Calculated properties

r²SCAN gives ZnB2O4 (zinc metaborate) (Pna2_1) an average volume per atom of 8.4 Å3/atom.